1. Ca8Pt2Cu (Cm): r²SCAN bulk modulus B 30 GPa
2. orthorhombic Zr3PdC (Cmcm): r²SCAN bulk modulus B 149 GPa
3. rhombohedral Fe2Sb3 (R-3c): r²SCAN bulk modulus B 69 GPa
4. monoclinic CrNi3P4 (Pm): r²SCAN bulk modulus B 138 GPa